DFT results

r²SCAN+rVV10 predicts that the etch step *Zr + *OH + HF(g) → *Zr-F + H2O(g) (HF turning OH into H2O) on hydroxylated monoclinic ZrO2(-111), with 2.3 terminal OH, 2.3 bridging OH and 2.3 H2O per nm² (1.33 nm² cell) has an interatomic distance between the newly bonded Zr and F atoms in the product of 2.03 Å.